Calculated properties

Crystal & Symmetry & System & Theory & Remark & Result \\
\hline
β-Si3N4(0001) with 6.0 NH2 and 6.0 NH per nm² & - & surface N atom (bonded to 2 H and Si, and to Hf of the adsorbate; donating an H bond to N; 0.2 Å above the adsorbate-free surface's top heavy atom) beside the adsorbed product of the step N-Hf(NMe2)3* + N2H4 → N-Hf(NMe2)2(NHNH2)* + HNMe2 (earlier: Hf(NMe2)4 binds at N-H and loses NMe2 as HNMe2), coverage 0.67 per nm² & r²SCAN+rVV10 & the product may have lower forms & minimum bond distance r$_{min}$(N–H) 1.02 Å; d$_{max}$(N–H) 1.03 Å; bond length d(N-Si) 1.75 Å; interatomic distance of the N-Hf bond (substrate to adsorbate) 2.50 Å; H-to-acceptor separation in the H bond donated to nitrogen 1.94 Å \\
gas-phase dissociation P(OMe) → P + OCH3 & - & - & ωB97M-V//ωB97X-D3(BJ) & not checked against measurements & BDE(0 K) 3.31 eV \\
α-cristobalite SiO2(101) with 4.9 single silanols per nm² & - & band of the symmetric C-H stretch of CH3 bonded to Ga (2 modes per cell) at the reacting site after the step O-H* + GaMe3 → O-GaMe2* + CH4, 1.6 nm² cell & rev-vdW-DF2 & such values missed their lab check in r2SCAN+rVV10; the product may have lower forms & intensity-weighted mean harmonic frequency 2949 cm^-1 \\
amorphous In-Zn oxide (In:Zn = 2:1) & - & O atom (bonded to 2 In and 2 Zn; 2.68 Å from the defect) at interstitial H (charge -1; as H on metal; nearest metals Zn at 1.7 Å, In at 1.8 Å, Zn at 3.0 Å, In at 3.2 Å and In at 3.3 Å) & HSE06 on r²SCAN geometries & such values missed their lab check; a learned potential made the glass; usually not the lowest form at this charge & ¹⁷O QCC (C_Q) 2.69 MHz \\
C interstitial at SiO$_2$/4H-SiC interfaces on the two polar faces & - & 1.0 Å into the amorphous SiO2 from interface 1, the Si face, (0001), of 4H-SiC against SiO2, bonded to 1 H + 1 O + 1 Si at charge +2, bonded to 1 O + 3 Si at charge -2, Fermi level at the VBM of 4H-SiC, against graphite & HSE06 & one site in one model; the defect moves or rebonds away from this site; not checked against measurements & E$_{form}$(q = +2) 2.51 eV; E$_{form}$(q = +1) 3.12 eV; E$_{form}$(q = 0) 3.00 eV \\
CH$_3$CH$_2$CH$_2$ adsorbed on the (131) surface of C54-phase TiSi$_2$ with mixed Si/Ti termination (lattice parameters a < b < c) & - & - & rev-vdW-DF2 & this method missed its lab check & formation energy relative to CH$_4$(g) and H$_2$(g) 1.11 eV \\
amorphous In-Zn oxide (In:Zn = 1:5) & - & Zn atom (neighbours O at 1.89, 1.96 and 2.00 Å; H at 1.71 Å; nearest metal Zn at 2.77 Å; 1.71 Å from the defect) at an O vacancy holding one H (charge +1; as H on metal; the missing O was bonded to 1 In and 3 Zn; nearest metals Zn at 1.9 Å, Zn at 2.0 Å, In at 2.4 Å, Zn at 2.8 Å and Zn at 3.1 Å) & LAK on r²SCAN geometries & such values missed their lab check; a learned potential made the glass & ⁶⁷Zn quadrupolar coupling constant C_Q -14.5 MHz; quadrupole asymmetry parameter η 0.65 \\
(CH$_3$)$_3$CN adlayer on the Mo(111) surface & - & 1.55 nm² of surface per periodic cell & RPBE//rev-vdW-DF2 & not checked against measurements; the surface itself rearranges; a forced packing, past saturation & mean formation energy per adsorbate at 5.2 per nm², referenced to CH$_4$(g), NH$_3$(g) and H$_2$(g) 5.30 eV \\
single Cu adatom on W(110) with Ni in a quarter of its top layer & - & - & RPBE & the same calculation in r2SCAN+rVV10 missed its lab check on metal adatoms; the added element's arrangement is assumed & ΔE$_{ads}$ from the free atom (negative = exothermic) -3.170 eV \\
isolated Ba⁰–Ba⁰ atom pair & - & lowest electronic state found, relative to the separated-atom limit & scalar-relativistic Hartree-Fock & not checked against measurements & energy relative to the separated atoms at R = 1.4 Å 102.1 eV; energy relative to the separated atoms at R = 1.5 Å 75.05 eV; energy relative to the separated atoms at R = 1.6 Å 55.26 eV; energy relative to the separated atoms at R = 1.8 Å 30.21 eV; energy relative to the separated atoms at R = 2 Å 16.77 eV; energy relative to the separated atoms at R = 2.2 Å 9.423 eV \\
α-MoTe$_2$ & - & C interstitial & r²SCAN+rVV10 & - & net atomic charge of C from Bader analysis, defect charge state +2 -0.98 e; net atomic charge of C from Bader analysis, defect charge state +1 -0.94 e; net atomic charge of C from Bader analysis, defect charge state 0 -0.91 e \\
NiSi$_2$ & #225 & suspended (111)-oriented film, 1.24 nm in thickness,, 12 atomic layers, Si termination top and bottom, bulk-truncated d$_{12}$(Si–Ni) = 0.78 Å, ordered O adatoms (8 nm⁻²) on the top face only, 300 K, I ∥ [10$\bar{1}$], site-projected within atomic spheres & r²SCAN & - & ballistic conductance fraction on the O adatoms 3.1 %; proportion of the total ballistic conductance G$_{bal}$ in atomic plane 1 from the top (a plane of silicon) 3.1 %; proportion of the total ballistic conductance G$_{bal}$ in atomic plane 2 from the top (a plane of nickel) 14.1 %; proportion of the total ballistic conductance G$_{bal}$ in atomic plane 3 from the top (a plane of silicon) 3.6 %; proportion of the total ballistic conductance G$_{bal}$ in atomic plane 4 from the top (a plane of silicon) 4.4 %; proportion of the total ballistic conductance G$_{bal}$ in atomic plane 5 from the top (a plane of nickel) 16.8 % \\